r2SCAN+rVV10 predicts that monoclinic TlCrO2 (P21/m, no. 11) has a G of 27 GPa and a Young modulus of 66.2 GPa.